First-principles data

europium dicarbide (EuC2) in No. 139 by r2SCAN+SOC → density of states within about 0.2 eV of the Fermi level 1.447 states/eV per atom, largest spin moment on one atom 6.298 μB, largest orbital moment on one atom, in size 0.503 μB